DFT results

W$_{18}$VZn$_{17}$N$_{36}$ (No. 164) by HSE06 hybrid DFT → computed band gap 0.97 eV
orthorhombic Y2W3O12 (Pbcn), interstitial Co by r2SCAN, against HSE06's band edges → donor ionization energy 1.98 eV, acceptor ionisation energy (E$_A$ − E$_V$) 5.60 eV, deepest defect transition level, from the nearer of the VBM and CBM 2.48 eV
MoErN$_2$ (No. 62), neutral nitrogen vacancy defect, N-rich by r2SCAN meta-GGA → formation energy E$_f$ 2.38 eV
Nb$_2$LiO$_5$ (No. 63) by r2SCAN meta-GGA → net magnetization 0.00 μB/atom
niobium trisulfide-HP (No. 11) by r2SCAN+D4 → formation enthalpy -0.97 eV per atom
InLa$_3$Ge (No. 42) by r2SCAN meta-GGA → mass density 6.43 g/cm3, formation energy ΔE$_{cp}$ relative to the most competing phases 8 meV atom⁻¹, cohesive energy (E$_{coh}$) 4.35 eV per atom, electronic density of states at the Fermi level N(E$_F$) 0.56 per eV per atom
SnMn$_2$Cl$_6$ (No. 162) by r2SCAN+U+rVV10 → modulus of rigidity 14 GPa, Young's modulus 38 GPa
ReLi$_5$N$_4$ (No. 59) by r2SCAN, without spin-orbit coupling, over all directions → electron effective mass 1.97 mₑ
La7YCu16O32 (C2), (001) surface by r2SCAN meta-GGA (remark: may be polar) → surface formation energy 1.20 J/m^2
RhBi$_{24}$As$_7$S$_{48}$ (No. 1) by HSE06 hybrid DFT → computed band gap 1.61 eV
ordered CdTe$_{0.75}$Se$_{0.25}$ (No. 121) by r2SCAN meta-GGA → mass density 5.62 g/cm3, formation energy ΔE$_{cp}$ relative to the most competing phases 7 meV atom⁻¹, cohesive energy (E$_{coh}$) 2.31 eV per atom
SnInBr$_3$ (No. 161) by r2SCAN meta-GGA → mean atomic volume 37.6 Å³/atom
Bi$_3$GeSe$_6$ (No. 36), (1 1 0) slab by r2SCAN+rVV10 → surface formation energy 0.33 J/m^2
Al$_4$SiC$_4$ (No. 62) by r2SCAN meta-GGA → formation enthalpy -0.21 eV per atom
IrPb$_{15}$K$_8$Cs$_8$Cl$_{48}$ (No. 1) by r2SCAN+rVV10 → K$_0$ 24 GPa
InCd$_2$AgS$_4$ (No. 8), (3 1 $\bar{3}$) slab by r2SCAN meta-GGA → surface formation energy 0.44 J/m^2